At the r2SCAN meta-GGA level, an O atom (bonded to 2 Ga and 2 Zn; 3.41 Å from the defect) at an O vacancy (charge 0; the missing O was bonded to 2 Ga and 1 Zn; nearest metals Ga at 1.3 Å, Zn at 1.9 Å, Ga at 2.5 Å, Ga at 3.1 Å and Zn at 3.4 Å) in glassy InGaZnO₄ (remark: such values missed their lab check; a learned potential made the glass) shows a NQCC C_Q for ¹⁷O of 3.16 MHz and an electric field gradient asymmetry parameter of 0.38.